Computed values

Q: What does r2SCAN+rVV10 give for hexagonal GaN(11-20)/monoclinic HfZrO4(10-2) [ferroelectric hafnia (210)]?
A: The work of separation is 1.62 J m⁻², the shortest nearest-neighbour distance across the interface is 1.90 angstrom and the interface dipole (ID) is 0.699 eV.

Task: estimate the DD-r2SCANH result for cubic MgS2 (#205).
Answer: DD-r2SCANH minimum direct gap minus fundamental gap 0.18 eV